Ge$_{2}$Ru$_{3}$Zn (No. 123) by vdW-DF-cx → DOS within ~0.4 eV of E$_{F}$ 0.676 states/eV per atom
GeSn$_{7}$ (No. 121) by r2SCAN → DOS within ~0.4 eV of E$_{F}$ 0.464 states/eV per atom, maximum zone-centre vibrational frequency of the computational cell 153.5 1/cm, ΔH$_{mix}$ from the I41/amd end members Sn and Ge 12.35 meV atom⁻¹
TiNb5W2Al4 (I4mm), +3.6% shear strain between [110] and [001] by r²SCAN+SOC → DOS within ~0.4 eV of E$_{F}$ 0.667 states/eV per atom, strain-induced change in total energy 4.649 meV atom⁻¹, τ 2.528 GPa
Ge$_{4}$S$_{5}$Te$_{3}$ (No. 156) by r2SCAN → DOS within ~0.4 eV of E$_{F}$ 0.371 states/eV per atom
Al$_{3}$PtRh$_{2}$ (No. 123) by OFR2 → DOS within ~0.4 eV of E$_{F}$ 0.426 states/eV per atom
CrIr3 (Pm-3m) by LDA → DOS within ~0.4 eV of E$_{F}$ 0.832 states/eV per atom, spin polarisation in the vicinity of the Fermi level 31.68 %, largest atomic spin magnetic moment 1.400 μ_B
CaNi$_{2}$P$_{2}$ (No. 69), on the lattice of SmNi2P2 by HSE06 → DOS within ~0.4 eV of E$_{F}$ 0.333 states/eV per atom
Ge$_{13}$Pb (No. 119) by r2SCAN → DOS within ~0.4 eV of E$_{F}$ 0.056 states/eV per atom
CCo$_{2}$FeSc (No. 123) by r2SCAN → DOS within ~0.4 eV of E$_{F}$ 0.524 states/eV per atom, spin polarisation in the vicinity of the Fermi level 11.43 %, largest atomic spin magnetic moment 1.064 μ_B
RuPtCuAl3 (I4/mmm) by HSE06 → DOS within ~0.4 eV of E$_{F}$ 0.182 states/eV per atom, Hill shear modulus 102.3 GPa, Young's modulus E in the Hill approximation 258.2 GPa, maximum zone-centre vibrational frequency of the computational cell 397.5 1/cm, Poisson's ratio (Hill) 0.262, isotropic aggregate V$_{P}$ 5.899 km/s
Al$_{3}$Cu$_{3}$Hf$_{3}$Ir$_{2}$Ni (No. 44) by PBEsol → DOS within ~0.4 eV of E$_{F}$ 0.502 states/eV per atom, Hill shear modulus 41.95 GPa, Young's modulus E in the Hill approximation 116.6 GPa, maximum zone-centre vibrational frequency of the computational cell 305.0 1/cm, energy of mixing ΔE$_{mix}$ (reference states: HfIrCuAl and HfNiCuAl, both in space group F$\bar{4}$3m) 2.070 meV atom⁻¹, Poisson's ratio (Hill) 0.390
Co$_{2}$CuNi$_{2}$ (No. 12) by HSE06 (remark: doubtful: the cell isn't fully relaxed) → DOS within ~0.4 eV of E$_{F}$ 0.378 states/eV per atom, spin polarisation in the vicinity of the Fermi level -43.22 %, largest atomic spin magnetic moment 2.066 μ_B
Hf3ZrNb2N6 (P-6m2) by SCAN → DOS within ~0.4 eV of E$_{F}$ 0.330 states/eV per atom
Fe$_{2}$Ge$_{4}$IrRuSr$_{2}$ (No. 21) by r2SCAN → DOS within ~0.4 eV of E$_{F}$ 0.544 states/eV per atom, spin polarisation in the vicinity of the Fermi level -10.38 %, maximum zone-centre vibrational frequency of the computational cell 253.4 1/cm, largest atomic spin magnetic moment 2.740 μ_B, energy of mixing ΔE$_{mix}$ (reference states: SrRuFeGe$_{2}$ and SrIrFeGe$_{2}$, both in space group I$\bar{4}$m2) 2.998 meV atom⁻¹
BiCaIn$_{4}$Sb (No. 8) by BLYP → DOS within ~0.4 eV of E$_{F}$ 0.486 states/eV per atom
Hf$_{2}$N$_{6}$Ti$_{3}$Zr (No. 12), at 9 GPa by r²SCAN+rVV10 → DOS within ~0.4 eV of E$_{F}$ 0.365 states/eV per atom